Crystal, Space group, System, Theory, Remark, Specific surface energy [J/m2]
CuGa3As2Te2 (100) surface, P-4m2, -, r2SCAN+rVV10, may be polar, 0.7
Lu2CuAl, P4/mmm, (102) surface, GGA-PBEsol, -, 1.3
Cu4MgBeSi2Te8 (120) surface, P-4, -, r2SCAN+rVV10, -, 0.7
Ni3Al2Ge (110) surface, P4/mmm, spin polarization neglected, r²SCAN, -, 1.2
Hf4MnOs2Ir (111) surface, P4/mmm, spin polarization neglected, r²SCAN, -, 2.9
Ho3Cu3AlSi2 (11-21) surface, P-62m, -, r²SCAN, -, 1.5
NiPd4Pt8Al, Amm2, (117) surface, r²SCAN, -, 1.6
SnO2, Pbca, (101) surface, r²SCAN, -, 1.5
WCo2Rh, Cmcm, (110) surface, r²SCAN, -, 2.4
Co2CrGe Heusler alloy (111) surface, -, -, r²SCAN, -, 2.5
Ca3Ag8PbV16O48 (001) surface, P422, -, r²SCAN, -, 0.7
Hf2Sn (012) surface, Pnma, -, r²SCAN, -, 1.6
Al2S3 (100) surface, C2/m, -, r²SCAN, -, 0.2
hexagonal Ge2Sb2Te5 (0001) surface, P-3m1, -, r2SCAN+D4, -, 0.1
RhBiSb (010) surface, P21/c, -, r2SCAN+rVV10, -, 1.1
Ta2NbW4Re2 (219) surface, I4/mmm, -, r²SCAN, -, 3.6
C3F4 (201) surface, Pbcn, -, r2SCAN+rVV10, -, 0.1
Ca4MgSn3 (321) surface, I4/mcm, -, r²SCAN, -, 0.7
La7YGa8O24, Pm, (101) surface, r²SCAN, -, 1.4
AlIr2O6 (110) surface, P42/mnm, -, r²SCAN, -, 1.7
MgMo9Zn7Al18Ge (42-1) surface, P1, -, r²SCAN, -, 1.7
Na9Li3BiNb3O16 (11-20) surface, R3m, -, r²SCAN, -, 0.8
RbTl3Cl2F2 (11-23) surface, R-3m, -, r2SCAN+rVV10, perhaps lowered by a distortion, 0.3
Er4Ir7Ge6 (110) surface, Im-3m, -, r²SCAN, -, 1.9